At the DFT-r2SCAN level, an O atom (bonded to 1 In, 1 Ga and 2 Zn; to 1 In, 2 Ga and 1 Zn without the defect; 2.25 Å from the defect) at an O vacancy (charge 0; the missing O was bonded to 1 In, 1 Ga and 2 Zn; nearest metals Ga at 1.7 Å, Zn at 1.8 Å, Zn at 2.3 Å, In at 2.4 Å and Zn at 3.2 Å) in InGaZnO4 in the amorphous phase (remark: such values missed their lab check; a learned potential made the glass) shows a C_Q(¹⁷O) of 3.40 MHz and an electric-field-gradient (EFG) asymmetry η of 0.43.